DFT results

[r2SCAN] InGa2Ge2 (I4/mmm): mean Bader basin volume (In) = 25.8 Å³, mean Bader basin volume (Ga) = 18.2 Å³, mean Bader basin volume (Ge) = 22.3 Å³
[r2SCAN] LaRhIrP2 (P4/nmm): mean Bader basin volume (La) = 19.2 Å³, mean Bader basin volume (Rh) = 17.3 Å³, mean Bader basin volume (Ir) = 18.5 Å³, mean Bader basin volume (P) = 15.2 Å³
[r2SCAN] SrNi4In6 (I-42m): mean Bader basin volume (Sr) = 18.5 Å³, mean Bader basin volume (Ni) = 15.3 Å³, mean Bader basin volume (In) = 22.8 Å³
[r2SCAN] RaPb(SO₄)₂ (No. 26): mean Bader basin volume (Ra) = 26.0 Å³, mean Bader basin volume (Pb) = 21.6 Å³, mean Bader basin volume (S) = 3.4 Å³, mean Bader basin volume (O) = 14.7 Å³
[r2SCAN] SrCu₂GaS₄ (No. 121): mean Bader basin volume (Sr) = 17.8 Å³, mean Bader basin volume (Cu) = 14.6 Å³, mean Bader basin volume (Ga) = 11.6 Å³, mean Bader basin volume (S) = 24.9 Å³
[r2SCAN] SrNi₂Ga₅ (No. 71): mean Bader basin volume (Sr) = 18.6 Å³, mean Bader basin volume (Ni) = 15.6 Å³, mean Bader basin volume (Ga) = 17.5 Å³
[r2SCAN] Zr₂In₉ (No. 164): mean Bader basin volume (Zr) = 17.7 Å³, mean Bader basin volume (In) = 25.5 Å³
[r2SCAN] AuInAl (No. 129): mean Bader basin volume (Au) = 32.2 Å³, mean Bader basin volume (In) = 21.3 Å³, mean Bader basin volume (Al) = 8.3 Å³
[r2SCAN] BiMgIrO6 (P-31c): mean Bader basin volume (Bi) = 14.2 Å³, mean Bader basin volume (Mg) = 5.1 Å³, mean Bader basin volume (Ir) = 10.7 Å³, mean Bader basin volume (O) = 13.0 Å³
[r2SCAN] La₃NiSiS₇ (No. 1): mean Bader basin volume (La) = 20.9 Å³, mean Bader basin volume (Ni) = 12.9 Å³, mean Bader basin volume (Si) = 5.4 Å³, mean Bader basin volume (S) = 27.2 Å³
[r2SCAN] Au₂InTe (No. 123): mean Bader basin volume (Au) = 24.8 Å³, mean Bader basin volume (In) = 19.8 Å³, mean Bader basin volume (Te) = 24.8 Å³
[r2SCAN+rVV10] Sr₂IrGa (No. 160): mean Bader basin volume (Sr) = 35.9 Å³, mean Bader basin volume (Ir) = 36.7 Å³, mean Bader basin volume (Ga) = 21.2 Å³